Computed values

| Crystal | Space group | Method | Result |
|---|---|---|---|
| C26H34O8 | P1 | r2SCAN with spin–orbit coupling | hole-band spin splitting 0.00 meV; CB spin splitting 0.00 meV |
| Cu2GeTe4 | I-42m | r2SCAN+rVV10 | mean atoms-in-molecules (AIM) basin volume for Cu 16.1 Å3; mean atoms-in-molecules (AIM) basin volume for Ge 20.6 Å3; mean atoms-in-molecules (AIM) basin volume for Te 34.6 Å3 |